Computed values

* AlB2-type ScB2, 300 K: r2SCAN meta-GGA (remark: metallic, and in good metals electrons carry most of the heat; the lattice part leaves out scattering by electrons, so may be too high) electronic part of the thermal conductivity at room temperature derived from the electrical resistivity via the W–F law 84 W m⁻¹ K⁻¹, κ_L,a 81 W m⁻¹ K⁻¹, b-axis lattice thermal conductivity 81 W m⁻¹ K⁻¹, lattice part of the thermal conductivity along c 66 W m⁻¹ K⁻¹
* MnSn2 (I4/mcm), at 300 K: r2SCAN meta-GGA (remark: metallic, and in good metals electrons carry most of the heat; the lattice part leaves out scattering by electrons, so may be too high) κ_e at room temperature (Wiedemann–Franz, PBEsol) 13 W m⁻¹ K⁻¹, phonon thermal conductivity (κ_ph) 2.4 W m⁻¹ K⁻¹, κ_L (isotopically pure) 2.4 W m⁻¹ K⁻¹, polycrystalline lattice thermal conductivity (100 nm grain size) 1.7 W m⁻¹ K⁻¹, phononic thermal diffusivity 1.3 mm²/s, constant-volume volumetric heat capacity ρc_v 1.91 MJ/(m³ K), C_v-weighted anharmonic phonon linewidth as % of frequency 2.6
* orthorhombic Fe3B (Pnma), 300 K: r2SCAN meta-GGA (remark: metallic, and in good metals electrons carry most of the heat; the lattice part leaves out scattering by electrons, so may be too high) κ_e at room temperature (Wiedemann–Franz, PBEsol) 7.5 W m⁻¹ K⁻¹, phonon thermal conductivity (κ_ph) 12 W m⁻¹ K⁻¹, κ_L (isotopically pure) 12 W m⁻¹ K⁻¹, polycrystalline lattice thermal conductivity (100 nm grain size) 8.0 W m⁻¹ K⁻¹, phononic thermal diffusivity 3.4 mm²/s, constant-volume volumetric heat capacity ρc_v 3.46 MJ/(m³ K), C_v-weighted anharmonic phonon linewidth as % of frequency 0.72
* Ru2Si (Pnma), 300 K: r2SCAN meta-GGA (remark: metallic, and in good metals electrons carry most of the heat; the lattice part leaves out scattering by electrons, so may be too high) electronic part of the thermal conductivity at room temperature derived from the electrical resistivity via the W–F law 19 W m⁻¹ K⁻¹, κ_L,a 6.6 W m⁻¹ K⁻¹, b-axis lattice thermal conductivity 8.3 W m⁻¹ K⁻¹, lattice part of the thermal conductivity along c 9.0 W m⁻¹ K⁻¹